Simulation summary

[WC] monoclinic Ba₂BiTaO₆, under biaxial strain of -1.5% in the (100) plane, other dimensions fixed: E_strained − E_unstrained = 7.899 meV per atom, average in-plane normal stress (+ tensile, − compressive) = -5.582 GPa
[LDA (VWN)] tantalum(IV) carbide in P-6m2, using the TaN cell parameters: density of states within about 0.2 eV of the Fermi energy = 0.709 states/eV per atom, mean carrier speed at the Fermi energy = 4.210 10⁵ m/s
[r²SCAN] Al4ZrC4 in P-3m1, +4.5% shear strain between [11-20] and [0001]: ⟨dNN⟩ = 2.031 angstrom, minimum first-shell coordination distance d_min of C = 1.918 angstrom, longest C–X distance (X = first-shell neighbor) = 2.407 angstrom
[PET-MAD-S 1.6 (machine-learned potential)] Sn4SiGe3 in P3m1: mean atomic volume = 28.7 A^3/atom
[r²SCAN] AgIn in Pm, +1.6% (001) biaxial strain: density of states within about 0.2 eV of the Fermi energy = 0.298 states/eV per atom, E_strained − E_unstrained = 2.754 meV per atom, average in-plane normal stress (+ tensile, − compressive) = 1.237 GPa
[PBE] In₂GaAs₃ in P3m1: cell length a = 4.277 angstrom, unit cell dimension c = 10.49 angstrom, crystal density = 5.236 g/cm^3, ⟨dNN⟩ = 2.584 angstrom
[WC] Pd₃Ru₂PtSi₃ in Amm2 (remark: doubtful: it includes the strain energy of another functional's geometry): enthalpy of formation = -0.53 eV atom⁻¹
[PBEsol] copper diiodide, 2D sheet: electron work function = 5.67 eV